Simulation summary

Formula  Symmetry  Case  Functional  Remark  Result
self-adatom on the (10-10) surface of hexagonal close-packed ruthenium  -  bulk-truncated surface, most stable termination  DFT (PBEsol)  the same calculation in r2SCAN missed its lab check  migration energy along [010] 0.57 eV; overall activation energy of [010]-direction diffusion (formation and migration combined) 1.45 eV; migration barrier across [010] 1.30 eV; diffusion activation energy (formation + migration) across [010] 2.18 eV
C1 W2  P-31m, #162  Ag diffusion via vacancies, occupying the W lattice site, associated with a missing W atom  HSE06 on r2SCAN geometries  not checked against measurements; a hybrid on so coarse a k-mesh is unreliable in a metal; activation energies built on it missed their lab check  migration energy along [001] 3.38 eV